{"compound": "freestanding HfO2 membrane with (101) faces and 8 cation layers, derived from the polar oIII polymorph (Pca2_1)", "system": "bulk polarization along c, 1×2 supercell, F⁻ bound to the positive termination and F in place of O on the negative one, 3 of each per 73 Å² cell", "method": "r2SCAN on r2SCAN+rVV10 geometries", "remark": "not checked against measurements", "parent-crystal ΔE vs. bulk monoclinic (P21/c) [meV per cation]": 61.7, "vacuum-level shift on going from the negatively to the positively polarised face [eV]": 1.24}
{"compound": "the gas-phase dissociative ionization e⁻ + AlMe3(AsH3) → AlMe3 + AsH3⁺ + 2 e⁻", "method": "CCSD(T)//ωB97X-D3(BJ)", "remark": "not checked against measurements", "reaction threshold energy from thermochemistry at 0 K [eV]": 10.00}
{"compound": "prereaction complex for HfI4(g) + SiF(OSiH3)3(g) → HfFI3(g) + SiI(OSiH3)3(g)", "system": "singlet; second reactant: a molecular model of a fluoride; surface modeled: silica", "method": "PBE0-D3(BJ)//ωB97X-D3(BJ)", "remark": "not checked against measurements", "H_rel (298 K, separated reactants as zero) [kJ mol⁻¹]": -35.4}
{"compound": "atomic F adsorbed on Ir(211) precovered with 16.4 B per nm²", "system": "1.09 nm² cell", "method": "rev-vdW-DF2", "minimum bond length from adsorbed-species fluorine to surface boron [angstrom]": 1.35}
{"compound": "AlCpI2 adsorbed on Al/Sc-terminated Al3Sc(111)", "method": "optB88-vdW//rev-vdW-DF2", "remark": "the same calculation in rev-vdW-DF2 missed its lab check", "adsorbate binding energy (negative = attractive) [eV]": -2.54, "E_f (vs. Al(s), CH4(g), HI(g), H2(g)) [eV]": 1.14}
{"compound": "CH3C(O)OOH + SiHF2(OH) → CH3COOH + SiF2(OH)2 (in water)", "system": "1 mol dm⁻³ in pure water, undissociated forms, no explicit solvent", "method": "DLPNO-CCSD(T)/CBS//B3LYP-D4 plus ωB97M-V/SMD solvation", "remark": "checked against only a few measurements", "Gibbs free energy change for the reaction at 25 °C [kJ mol⁻¹]": -457.0}
{"compound": "P at the Σ11 (113)[1-10] symmetric tilt grain boundary in fcc Cu", "system": "1.18 solute atoms per nm²", "method": "DFT-r2SCAN", "remark": "this method missed its lab check", "lowest segregation energy E_seg,min with respect to the most stable solute site in bulk Cu (negative if bound) [eV]": -0.25}
{"compound": "InGaZnO4", "space_group": "P2/m, monoclinic", "system": "substitutional N on the O site next to a vacant O site, cation-ordered, O sites with 2 Ga + 2 Zn (mean 2.03 Å) and 3 In + 1 Zn (mean 2.12 Å) neighbours, moment 0 μB in charge state +3 and 1 μB in charge state +2", "method": "DD-r2SCAN", "remark": "one charge is never the lowest (negative U); the pair isn't bound at some charges", "mass-weighted structural difference ΔQ = (Σ m_i ΔR_i²)^½ between charge states +3 and +2 [amu^½ Å]": 10.05, "max. atomic displacement, +3/+2 [angstrom]": 1.73}
{"compound": "bare Ru(0001)", "system": "reaction SiH(NMe2)3 → Si(NMe2)3* + H* (SiH(NMe2)3 = tris(dimethylamino)silane) at a full inhibitor layer of (dimethylamino)trimethylsilane (bound by SiMe3(NMe2) → SiC5H14N* + ½ H2; 1.9 per nm²), 1.57 nm² cell, gas at 10 Pa", "method": "transition-state theory on optB88-vdW//r2SCAN+rVV10", "remark": "not checked against measurements; from a constrained structure, not a true saddle; the inhibitors move aside, over an unknown barrier; the top may be a constrained point on the way into the layer; with estimated vibrations", "Arrhenius activation energy of the surface reaction starting from the adsorbed state at 250 °C [eV]": 0.54, "log10[k(250 °C)/s⁻¹] for the adsorbed precursor state reacting": 6.8, "log10 k_r (reverse reaction, k_r in s⁻¹) at 250 °C": 5.8, "decadic logarithm of the reaction probability per incident molecule at 250 °C": -5.7}
{"compound": "amorphous oxide with a metal composition of In:Ga:Zn = 10:1:1", "system": "O atom (bonded to 2 In and 1 Zn; 2.99 Å from the defect) at interstitial H (charge -1; as H on metal; nearest metals In at 1.8 Å, In at 1.9 Å, Ga at 3.1 Å, Ga at 3.3 Å and In at 3.3 Å)", "method": "LAK on r2SCAN geometries", "remark": "such values missed their lab check; a learned potential made the glass; usually not the lowest form at this charge; includes a lasting rearrangement of the glass", "¹⁷O QCC (C_Q) [MHz]": 4.92}
{"compound": "amorphous oxide with a metal composition of In:Ga:Zn = 2:3:1", "system": "Ga atom (bonded to 4 O; 3.71 Å from the defect) at an O vacancy holding one H (charge +1; as H on metal; the missing O was bonded to 1 In, 2 Ga and 1 Zn; nearest metals Ga at 2.0 Å, Ga at 2.2 Å, Zn at 2.2 Å, In at 2.6 Å and Ga at 2.9 Å)", "method": "DFT-r2SCAN", "remark": "not checked against measurements; a learned potential made the glass; includes a lasting rearrangement of the glass; without the cell's charged background, about 0.2 eV higher per unit of positive charge; with the core hole its sign may differ", "initial-state ΔBE(Ga 1s) vs. the Ga mean in the defect-free film [eV]": -0.19, "initial-state Ga 1s core-level binding energy shift relative to the same atom in the defect-free structure [eV]": -0.04}
{"compound": "H_O (one H on an O site) in amorphous In-Ga-Zn oxide with In:Ga:Zn = 1:4:1", "system": "q = +1, d(H–Ga) = 1.70 Å, d(H–Zn) = 1.84 Å, d_min(H···O) = 2.56 Å", "method": "DFT-r2SCAN", "remark": "a learned potential made the glass; this method's wavenumbers just missed their lab check", "ω_max of H (harmonic) [cm-1]": 1473, "H Bader charge [e]": -0.46}
{"compound": "Sc4BCl6", "space_group": "Pbam, orthorhombic", "system": "relaxed using the r2SCAN functional, c the shortest axis and b the longest", "method": "PBEsol + Boltzmann transport with a constant mean free path", "remark": "not checked against measurements", "three-axis average of the transverse orbital MR at a field-mean free path product of 100 T nm [%]": 0.39, "three-axis average of the transverse orbital MR at a field-mean free path product of 1000 T nm [%]": 21, "longitudinal orbital MR (three-axis average, field × mean free path = 100 T nm) [%]": 0.26, "longitudinal orbital MR (three-axis average, field × mean free path = 1000 T nm) [%]": 9.6}
{"compound": "P21/c ZrO2 co-doped with 3.12% Gd and 3.12% Sc on the cation sublattice, charge-compensated by vacancies on 1.56% of O sites", "system": "zero stress, one Zr30GdScO63 special quasirandom structure (SQS)", "method": "DFT (LDA)", "remark": "not checked against measurements", "energy referenced to the polar Pca21 structure [meV per formula unit]": -34.2}
{"compound": "isolated iridium adatom on the clean (0001) face of alpha-phase Al2O3", "method": "transition-state theory on HSE06//r2SCAN+rVV10 with r2SCAN+rVV10's prefactor", "remark": "the same calculation in r2SCAN+rVV10 missed its lab check on barriers; assumes that the spin changes freely along the path", "rate constant k_hop(25 °C) per path, easiest direction [s⁻¹]": 3.1e+06, "rate constant k_hop(100 °C) per path, easiest direction [s⁻¹]": 5.5e+07, "rate constant k_hop(250 °C) per path, easiest direction [s⁻¹]": 1.4e+09, "rate constant k_hop(400 °C) per path, easiest direction [s⁻¹]": 8.8e+09}
{"compound": "amorphous SiO2 with 4.1 OH/nm²", "system": "reaction Ru(chd)(CO)3 → Ru(chd)(CO)2* + CO (Ru(chd)(CO)3 = tricarbonyl(1,3-cyclohexadiene)ruthenium) at a full inhibitor layer of (dimethylamino)trimethylsilane (bound by SiMe3(NMe2) + H* → SiC3H9* + C2H7N; 2.8 per nm²), supercell area 1.45 nm², p_gas = 10 Pa", "method": "transition-state theory on HSE06-D3(BJ)//r2SCAN+rVV10", "remark": "not checked against measurements; a product has no bond to the surface, and might desorb; from a constrained structure, not a true saddle; one patch of a glass that a learned potential made; the slab has a lower form; with estimated vibrations", "log10(net TOF / s⁻¹) at 150 °C, without competing reactions": -20.9, "log10(net TOF / s⁻¹) at 250 °C, without competing reactions": -17.0, "log10(net TOF / s⁻¹) at 350 °C, without competing reactions": -14.3}
{"compound": "H-covered Si0.5Ge0.5(001)-2×1, strained to the lattice of Si (−2.0%)", "system": "reaction Si2H6(g) + H* → SiH3* + SiH4(g) (exchange with a surface group; the molecule's Si atom gives one of its own H atoms to the leaving group, and takes the surface's) at a surface Si atom, 2.36 nm² cell", "method": "r2SCAN+rVV10", "remark": "one random arrangement of the alloy", "lower bound on the magnitude of the imaginary frequency at the transition state [cm-1]": 40}
{"compound": "Zr5Ni4Al", "space_group": "P4/m", "system": "r2SCAN structure", "method": "r2SCAN with spin–orbit coupling", "average Fermi velocity [×10⁵ m/s]": 2.93}
{"compound": "anatase TiO2", "system": "substitutional Fe on the Ti site", "method": "DFT-HSE06", "remark": "a charge may not be stable; this method missed its lab check", "highest stable charge state [e]": 2, "lowest charge state that is stable [e]": -2}
{"compound": "polar orthorhombic (Pca21) Hf0.5Zr0.5O2 with Sc on 6.25% of the cation sites and compensating vacancies on 1.56% of the O sites", "system": "(111) film at +1% biaxial strain, one quasi-random Hf15Zr15Sc2O63 cell, uniform polarization reversal with oxygen crossing the cation planes, through Pbcm", "method": "r2SCAN+rVV10", "mean anion shift relative to the cation sublattice [angstrom]": 0.724, "effective anion charge averaged over the switching path [e]": -2.02}
{"compound": "polar orthorhombic (Pca21) HfO2 with Gd on 12.5% of the cation sites and compensating vacancies on 3.12% of the O sites", "system": "(111) film at -2% biaxial strain, one quasi-random Hf28Gd4O62 cell, single domain, axis 1 the long one and 3 along the polarization as counted from fluorite", "method": "DFT (LDA)", "remark": "not checked against measurements", "C11 [GPa]": 402, "C22 [GPa]": 404, "C33 [GPa]": 401, "C23 [GPa]": 152, "C13 [GPa]": 154, "C12 [GPa]": 178}
{"compound": "SiO2 on (111) silicon (model 2)", "system": "Si atom (bonded to 4 O at 1.61 to 1.64 Å; 5.5 Å into the amorphous SiO2 from the interface) in a stack", "method": "r2SCAN ΔSCF on HSE06 geometries", "remark": "atoms' shifts narrowly missed their lab check; one small model of the interface; the frozen core made Si's shifts 12% too large in test molecules; includes this model's interface dipole", "Si 2p binding energy shift relative to the average inside the Si layer [eV]": 4.29}
{"compound": "aqueous conversion of [Ti(C2H4NO2)(OH)3(H2O)] and C2H5NO2 into [Ti(C2H4NO2)2(OH)2] with elimination of 2 H2O", "system": "ligand, in any protonation state: glycinate", "method": "ωB97M-V/SMD//B3LYP-D4 with no outer waters", "remark": "not checked against measurements, and ωB97M-V/SMD's mean absolute error on binding constants is 8.1 log units", "log K at 25 °C": 3.6, "Δ_rG° at 25 °C [kJ mol⁻¹]": -20.3}
{"compound": "dissociative electron ionisation of an isolated SFBr molecule into SBr⁺, atomic fluorine and 2 outgoing electrons", "method": "r2SCAN-D4//ωB97X-D3(BJ)", "remark": "not checked against measurements", "reaction threshold energy from thermochemistry at 0 K [eV]": 12.65}